First-principles data

B at a subsurface interstitial site of Ru(10-11), 1.5 × 10¹⁴ B atoms/cm², most stable position down to a depth of 2.15 Å by rev-vdW-DF2 (remark: this method missed its lab check on pure metals; a host atom moved far off its site) → B absorption energy E_abs referenced to gas-phase BH3 − 3/2 H2 (negative values are exothermic) -0.79 eV, energy relative to adsorbed B 1.44 eV
subsurface interstitial S under the Mo(100) surface, 1.3 S atoms/nm², most stable site 2.15 to 4.3 Å deep by BEEF-vdW on rescaled rev-vdW-DF2 geometries (remark: the same calculation in rev-vdW-DF2 missed its lab check on pure metals) → absorption energy (S referenced to gas-phase H2S − H2, negative = exothermic) 3.50 eV, energy relative to adsorbed S 6.72 eV
subsurface O interstitial at the Si-terminated ZrSi2(021) surface, cell axes with c < a < b, O density 1.6 nm⁻², best site 2.58 to 5.16 Å into the slab by r²SCAN+rVV10 on rescaled rev-vdW-DF2 geometries (remark: the same calculation in rev-vdW-DF2 missed its lab check on pure metals) → absorption energy (O referenced to gas-phase H2O − H2, negative = exothermic) 0.73 eV, energy relative to adsorbed O 2.24 eV
subsurface interstitial S under the Si-terminated NbSi2(10-12) surface, 1.0 S atoms/nm², most stable site up to 2.15 Å deep by RPBE on rescaled rev-vdW-DF2 geometries (remark: the same calculation in rev-vdW-DF2 missed its lab check on pure metals; a host atom moved far off its site; metastable, as a structure with a displaced host atom lies over 1 eV lower) → absorption energy (S referenced to gas-phase H2S − H2, negative = exothermic) 3.41 eV, energy relative to adsorbed S 5.07 eV